Computed values

With r²SCAN on r²SCAN+rVV10 geometries, we obtain for a polar o-phase (Pca21) HfO2 (110) film with 8 layers of metal ions and vacuum on both sides (polar axis along c, 2 O per surface replaced by 2 F each, per 36 Å² cell) (remark: not checked against measurements) a surface energy per unit area (mean of both faces, relative to the crystal and free HF and H2O at 0 K) of -0.52 J m⁻², an excess energy over the bulk monoclinic (P21/c) polymorph and free HF and H2O molecules at 0 K of -85.9 meV per cation, an energy of the parent bulk crystal relative to the bulk monoclinic (P21/c) phase of 61.7 meV per cation, an E_sub per substitution of 2 F for one O on the pristine slab, using HF and producing H2O (negative when energetically favoured) of -2.666 eV and an absolute vacuum-level difference between the two surfaces of 0.01 eV.
With HSE06 on r²SCAN+rVV10 geometries, we obtain for a vacuum-separated Hf0.5Zr0.5O2 (110) slab containing 6 cation planes and constructed from the tetragonal structure (space group P42/nmc) (Miller indices referred to a 3.6 × 3.6 × 5.2 Å cell, alternating Hf and Zr planes, under -3% biaxial strain, clean surfaces) (remark: not checked against measurements; it may have no barrier to the lower form; only metastable) a surface energy per unit area (mean of both faces, relative to the equally strained crystal) of 1.58 J m⁻², an energy above the unstrained bulk P21/c phase of 620.0 meV per cation and an absolute vacuum-level difference between the two surfaces of 0.01 eV.
With LDA on r²SCAN+rVV10 geometries, we obtain for a free-standing (011) film of 8 cation layers cut from monoclinic (P21/c) ZrO2 (with 1 H2O taken up on each face per 38 Å² cell) (remark: the same calculation in r2SCAN+rVV10 missed its lab check) a surface energy per unit area (mean of both faces, relative to the crystal and free H2O at 0 K) of 0.73 J m⁻² and an average adsorption energy E_ads per H2O molecule, referenced to the clean slab (negative if favourable) of -2.279 eV.